DFT results

With r2SCAN+rVV10, we obtain for tetragonal lanthanum bismuth telluride (La4BiTe3) [I4/mmm, tetragonal] a V/N of 34 A^3/atom.
Calculations on monoclinic As3 In5 Se3 [Cm, monoclinic] (carriers: holes) with HSE06 yield a HSE06 hole effective mass along the lightest direction of 0.24 m_e, a maximum effective mass of holes over all directions with the HSE06 hybrid functional of 2.09 m_e, an assured hole density-of-states effective mass (HSE06) of 0.48 m_e, a valence band complexity factor N_v*K* from HSE06 of 1.4, an assured hole complexity factor calculated with the HSE06 hybrid functional of 1.4 and a minimum same-k energy spacing between the topmost valence band and the next near the valence band maximum in HSE06 of 0.08 eV.
With MS2, we obtain for orthorhombic Sc-Nb-Ni compound ScNbNi6 [Pmm2, orthorhombic] a V/N of 12 A^3/atom.
Calculations on a (101)-oriented surface of tetragonal W2B (ditungsten boride) [I4/mcm, tetragonal] with PBEsol yield a workfunction of 4.5 eV.